Calculated properties

When half-Heusler AlLiSi ((110)-plane biaxial strain: +2%) is calculated with r2SCAN, the lowest ω_opt(Γ) (< 0 if imaginary) is 331.0 cm⁻¹.
We ran AM05 on CsBr2F (P4/mmm) (+2% biaxial strain in the (001) plane) and found that its atomic volume is 35.0 A^3/atom.
We ran PBEsol on Ni2B (I4/mcm) and found that its length of lattice vector a is 4.920 Å, its unit cell dimension c is 4.208 Å, its crystallographic density Dx is 8.358 g/cm3 and its average nearest-neighbor distance is 2.108 Å. Experimentally, it has a = 4.991, c = 4.247 Å (C16) and a density of 8.05 g/cm³ (tetragonal, theoretical density).
We ran GW (G₀W₀@PBE) on 3C-SiC and found that its calculated energy gap is 2.22 eV. When it is measured, the band gap is 2.2 eV (3C, 298 K).